## Cs2IBr7 (I4/mmm)
r2SCAN+rVV10 results
Cs 5p electron count per atom (filled states): 6.0
VBM-referenced center of mass of the occupied Cs 5p partial DOS: -7.69 eV
I 5p electron count per atom (filled states): 4.2
Br 4p electron count per atom (filled states): 5.3
VBM-referenced center of mass of the occupied Br 4p partial DOS: -1.98 eV

## Cs2TcP2 (Ibam)
r2SCAN+rVV10 results
unsigned quadrupole coupling constant (QCC) of Tc: 23.1 MHz
max. NQR freq. (Tc): 3.83 MHz
P-site Vzz: -4.99 ×10²¹ V/m²
phosphorus electric field gradient (EFG) asymmetry parameter: 0.54

## KSbP2S6 (P2_1)
r2SCAN results
me*[010]: 1.5 mₑ
electron mass in a direction 15° away from the perpendicular to the b–c plane: 9.2 mₑ
conduction-band effective mass at 15° from the c axis: 17 mₑ

## Fr2LiTaS4 (Fddd)
r2SCAN+rVV10 results
Fr-site Vzz: 16.2 ×10²¹ V/m²
francium electric field gradient (EFG) asymmetry parameter: 0.85
Li-site Vzz: -0.04 ×10²¹ V/m²
lithium electric field gradient (EFG) asymmetry parameter: 0.52
unsigned quadrupole coupling constant (QCC) of Li: 0.039 MHz
max. NQR freq. (Li): 0.020 MHz